Simulation summary

Compound & Case & Theory & Remark & Total energy difference with respect to the Pca2_1 ferroelectric film [meV per formula unit] \\
\hline
ZrO$_2$ (polar orthorhombic Pca2₁) doped with Sr on 6.25% of the cation sublattice and charge-balanced by vacancies on 3.12% of O sites & epitaxially strained to the (001) plane of the polar phase at 0% biaxial strain, in its own lowest-energy orientation, single Zr$_{30}$Sr$_2$O$_{62}$ SQS & HSE06 on r2SCAN+rVV10 geometries & not checked against measurements & 0.0 \\
polar orthorhombic (Pca21) ZrO2 with Zn on 3.12% of the cation sites and compensating vacancies on 1.56% of the O sites & clamped to the polar phase's (111) plane at +2% biaxial strain, in its own lowest orientation, one quasi-random Zr31ZnO63 cell & r2SCAN meta-GGA & not checked against measurements & 0.0 \\